DFT results

formula	case	method	remark	result
hydroxylated α-quartz SiO2(0001) (9.7 geminal silanols/nm²)	ordered monolayer of the aminosilane C16H21NSi (O-H* + R-SiMe2(NMe2) → O-SiMe2R* + HNMe2, R = biphenyl-4-yl), molecules packed at 3.25 per nm², 2 to a cell	rev-vdW-DF2	not checked against measurements	reaction energy per molecule (from the uncoated surface and the gas, negative if favourable) -0.44 eV; reaction energy per area (from the uncoated surface and the gas, negative if favourable) -1.4 eV/nm²
HCl-covered Si(110):H (one H atop each top-layer Si atom, 2.4 adsorbed HCl per nm²)	surface unit cell of 1.25 nm²	r2SCAN+rVV10	a rebuilt layer, which a real surface needn't reach	mean Bader charge (added H bonded to 1 Si) -0.67 e; mean H-Si bond length (added H bonded to 1 Si) 1.487 Å
(Gd, Ta) co-doped rutile TiO2 with 1 Gd and 1 Ta on Ti sites in 8 formula units	lowest-energy config. found, stress = 0, SG P1, ideal rutile axes, a ≤ b	LDA	not checked against measurements; undoped rutile TiO2 comes out much too soft; includes local shifts around the defects	mean polar displacement of Ti along a 0.057 Å; mean polar displacement of Ti along b 0.009 Å; mean polar displacement of Ti along c 0.005 Å
CH3N(CH2)CH3 dissociation into N(CH3)2 and CH2 on the Al-terminated (110) surface of γ-TiAl	-	RPBE//rev-vdW-DF2	not checked against measurements	reaction energy (each species adsorbed separately) -0.51 eV
P–Rb pair (neutral atoms, isolated)	lowest state identified, spin-unrestricted SCF	scalar-relativistic r2SCAN	-	expectation value of S² (0.2 Å apart) 2.01; expectation value of S² (0.25 Å apart) 2.00; expectation value of S² (0.3 Å apart) 2.00; expectation value of S² (0.35 Å apart) 2.01; expectation value of S² (0.4 Å apart) 2.00; expectation value of S² (0.45 Å apart) 2.00
In-Ga-Zn oxide (amorphous, 4:2:3 metal atomic ratio)	Zn atom (bonded to 4 O at 1.91 to 2.06 Å), defect-free quenched configuration #3	r2SCAN	such values missed their lab check; a learned potential made the glass	quadrupole coupling C_Q of ⁶⁷Zn -17.5 MHz; field-gradient asymmetry η 0.57
H2* + O* -> OH* + H* step on the Mo(321) slab	-	rev-vdW-DF2	-	H-H distance in the transition state (breaking bond) 1.08 Å; H-O distance in the transition state (forming bond) 1.27 Å; magnitude of the transition state's imaginary frequency (rigid slab) 1388 cm-1; net Bader charge on the adsorbate in the transition state -1.02 e; zero-point correction to the forward barrier -0.03 eV
S–Sc pair (neutral atoms, isolated)	lowest-energy state found, with respect to the isolated atoms	scalar-relativistic Hartree-Fock	not checked against measurements	interaction energy (0.45 Å apart) 1023.3 eV; interaction energy (0.5 Å apart) 770.6 eV; interaction energy (0.6 Å apart) 469.0 eV; interaction energy (0.7 Å apart) 304.8 eV; interaction energy (0.8 Å apart) 198.6 eV; interaction energy (0.9 Å apart) 126.2 eV